Computed values

MnFePdNi in P3m1 by MACE-MPA-0 (machine-learned potential) -> volume 12.5 Å³/atom
trigonal Nb4TaZrN6 in P3m1 by DFT (PBEsol) -> lattice constant a 2.981 Å, lattice constant c 16.55 Å, density 9.489 g/cm³, mean distance to the nearest neighbour 2.191 Å, shortest distance from Nb to its first shell of neighbours 2.165 Å, longest distance from Nb to its first shell of neighbours 2.218 Å
orthorhombic Pt2FeMn in Pmmm by r2SCAN meta-GGA (remark: doubtful: it includes the strain energy of another functional's geometry) -> formation energy -0.52 eV/atom
C in R-3m, +1.6% biaxial strain in the (0001) plane by rev-vdW-DF2 (remark: without LO-TO splitting) -> highest zone-center phonon frequency 1470 cm-1; vs experimental value: unstrained C (diamond, Fd-3m): highest zone-centre phonon = 1332 cm⁻¹ (single crystal, Raman)